Relaxed structures from a DFT study of the recoil ejection of Br from the surface of a rearranged form of amorphous InGaZnO4 with OH, then modified (OH replaced by Br: 0.9 per nm²)

They can include metastable forms, forms that only their symmetry keeps from distorting, and reference structures, such as a clean host or a free molecule. Many lattices were held, and may come from another functional. Learned potentials proposed many of the starting structures, and made any amorphous part.

A slab (1 Br, 12 Ga, 13 H, 12 In, 54 O and 12 Zn atoms), relaxed in r2SCAN with the first 49 atoms held:
104
Lattice="10.829 0 0 0.3179 10.7511 0 0 0 25.9" pbc="T T F"
H 6.159 1.301 2.038
H 9.985 6.903 2
O 6.706 1.677 2.732
H 1.831 8.44 2.737
O 10.09 6.826 2.95
O 8.868 9.608 3.05
H 6.772 5.285 3.134
O 2.513 8.651 3.381
H 3.297 10.146 3.561
Zn 3.717 7.121 3.902
Zn 6.086 3.032 4.03
O 6.423 4.947 3.963
O 2.601 5.678 4.016
In 7.698 0.346 4.124
Zn 0.766 6.134 4.088
Ga 9.493 8.29 4.071
O 3.888 10.652 4.162
O 5.386 7.717 4.442
O 4.489 2.702 5.114
O 0.259 7.92 5.051
O 1.716 3.176 5.243
Zn 1.709 9.127 5.236
Ga 4.83 9.322 5.173
O 7.258 2.042 5.269
In 2.622 1.39 5.402
H 9.552 5.044 5.396
O 10.501 5.272 5.447
O 6.345 10.305 5.376
O 8.415 7.617 5.45
In 3.377 4.463 5.578
In 6.727 6.307 5.645
O 9.246 10.389 5.787
O 0.994 0.127 5.881
O 3.435 8.629 6.243
In 5.629 1.426 6.6
O 8.09 4.944 6.619
O 4.987 5.459 6.582
Ga 10.218 0.599 6.681
O 9.913 2.411 6.734
Zn 8.079 2.971 6.749
In 10.23 7.105 6.838
In 7.68 9.351 6.783
In 0.573 3.853 6.89
O 3.678 0.929 7.12
O 2.184 5.177 7.183
Zn 4.381 7.154 7.381
O 6.287 7.765 7.385
O 6.467 2.804 7.964
Zn 2.419 8.977 7.968
O 0.558 8.534 7.806
O 6.63 0.119 8.019
O 1.446 2.235 8.166
Zn 5.771 4.602 8.207
O 10.409 5.439 8.217
O 8.769 8.268 8.458
O 9.887 0.314 8.553
Ga 2.884 1.228 8.768
Ga 8.79 4.892 8.881
O 3.354 7.423 8.948
Ga 7.092 7.524 9.056
Ga 10.277 9.285 9.108
In 2.382 5.447 9.249
O 7.145 5.696 9.223
O 2.838 10.252 9.319
In 7.346 1.438 9.428
O 8.826 3.02 9.375
In 10.721 2.178 9.505
O 4.285 4.575 9.473
O 6.103 8.561 10.192
Zn 4.157 8.642 10.264
O 3.465 1.927 10.396
O 1.06 3.908 10.437
Ga 4.664 3.311 10.728
H 1.069 7.396 10.67
O 11.074 8.943 10.711
O 1.371 6.461 10.793
O 7.972 0.06 10.904
O 6.43 2.799 10.906
O 9.154 5.102 10.892
Zn 1.781 10.169 11.03
O 0.467 1.127 11.241
Ga 7.104 9.474 11.49
Ga 7.833 3.779 11.647
Ga 10.973 5.257 11.563
O 3.181 9.112 11.85
In 1.941 2.583 11.967
O 8.269 8.132 11.958
Zn 9.455 0.64 12.051
O 3.708 3.868 12.252
Ga 8.418 6.352 12.328
Zn 10.246 8.425 12.434
H 3.821 9.577 12.422
O 8.949 2.513 12.468
O 5.777 10.06 12.575
H 9.73 2.979 12.841
O 7.214 5.094 12.758
O 10.222 6.526 12.831
H 5.613 0.165 12.991
O 0.473 3.941 12.959
H 4.159 3.978 13.098
O 10.275 10.095 13.389
H 0.564 4.312 13.847
H 11.088 10.348 13.851
Br 2.37 1.127 14.036
